## wurtz-stannite Ag2CdSiS4
r2SCAN results
bulk modulus: 61 GPa

## Cu6ZnSi (P-6m2, No. 187)
r2SCAN results
bulk modulus: 159 GPa

## Bi2CuFeO6 (R3, No. 146)
r2SCAN+U+rVV10 results
bulk modulus: 130 GPa

## Co2Al3 (I4/mmm, No. 139)
r2SCAN results
bulk modulus: 161 GPa